Computed values

When HgCd$_{4}$SSe$_{4}$ [#44] is calculated with CAM-B3LYP, the computed bandgap energy is 3.54 eV.